DFT results

When ZnHg₂BiI₃ (Pm) is calculated with DFT (LDA) (remark: doubtful: it includes the strain energy of another functional's geometry), the excess enthalpy over a mechanical mixture of Pm Hg₃BiI₃ and Pm Zn₃BiI₃ is 18.78 meV atom⁻¹.

We ran DFT-PBEsol on platinum at the copper position (Pt_Cu) (next to 2 Al, 8 Cu and 2 Ni) in NiCu₆Al (P4/mmm) (1 in 24) and found that its mean density of states in a window of roughly ±0.4 eV centred on E_F is 0.381 states/eV per atom.